DFT results

Compound; Symmetry; Method; Cell volume per atom [A^3/atom]
AgAuB2O4; C2, No. 5; r2SCAN+D3(BJ); 12.5